ωB97M-V//r2SCAN+rVV10 run on CaF2(111), ligand transfer F* + Hhfac → hfac* + HF, which hands hfac to a top Ca atom (originally bonded to 7 F), 1.52 nm² cell (remark: not checked against measurements) finished: reactant adsorption energy before reaction (negative means binding) = -0.93 eV, net reaction energy including product desorption, relative to the separated reactants = 0.09 eV
rev-vdW-DF2//r2SCAN+rVV10 run on amorphous SiO2 with 4.1 F/nm², etch step (*O)SiF3 + CF3(g) → *OCF3 + SiF3(g) (CF3• breaking the last Si-O back bond, from the O side; once the site has reacted with 2 HF), at a site where one Si atom starts bonded to F at 1.56, F at 1.57, F at 1.57, O at 1.60 Å, 1.45 nm² cell (remark: not checked against measurements; one patch of a glass that a learned potential made; one site of one small amorphous model; the surface is metastable, as it has a lower form) finished: reactant adsorption energy before reaction (negative means binding) = -0.18 eV, net reaction energy including product desorption, relative to the separated reactants = 1.17 eV